HSE run on a-HfO2/a-InGaZnO4 interface with a nearby oxygen vacancy, 4.0 Å into the amorphous InGaZnO4 from interface 1, at a site bonded to 3 Ga (remark: one site in one model; a metastable level; the glass itself may hold the carrier; not converged with the cell's size; this method missed its lab check; includes rebonding) finished: Franck–Condon (vertical) transition level from charge +1 to 0, above E_v of a-InGaZnO4 = 3.36 eV, Franck-Condon relaxation energy in charge state 0 after the vertical transition from +1 = 1.31 eV, Franck–Condon (vertical) transition level from charge 0 to +1, above E_v of a-InGaZnO4 = 0.91 eV, Franck-Condon relaxation energy in charge state +1 after the vertical transition from 0 = 1.14 eV, offset ΔQ of the potential energy minima in the configuration coordinate diagram, +1/0 = 14.1 amu^½ Å